Simulation summary

compound; symmetry; system; experimental value; theory; result
Si11C; Pm; -0.5% biaxial strain in the (001) plane; -; Tersoff (force field); "energy relative to the unstrained cell 0.704 meV/atom; mean in-plane stress, positive in tension -1.215 GPa"
AuTeI; P21/c; -3% biaxial strain in the (010) plane; -; PBE+D3(BJ); "longest distance from Te to its first shell of neighbours 2.697 Å; strain normal to the (010) plane 3.580 %"
eta2-AlCu; C2/m; +0.8% uniaxial strain along [100]; -; PBEsol; "density of states within about 0.2 eV of the Fermi level 0.205 states/eV per atom; energy relative to the unstrained cell 0.476 meV/atom; uniaxial stress, positive in tension 1.321 GPa"
HgZnSe2; P63mc; -; -; PET-OMat-S (machine-learned potential); energy of formation -0.42 eV/atom
Sr2ZrNbO6; P4/mmm, no. 123; -; -; PBEsol; volume 13.6 Å³/atom
CaZn2O3; P3m1, no. 156; -; -; HSE06@PBE; calculated smallest direct gap 2.541 eV
Au2Ag3Pd3In2; Pm, no. 6; ordering with Pm symmetry, 29% of pairs unlike; -; PET-OMAD-S (machine-learned potential); energy of formation -0.08 eV/atom
hexagonal cadmium selenide; -; initial space group Cmc21; band gap 1.7 eV (300 K); HSE06@PBE; calculated band gap 1.37 eV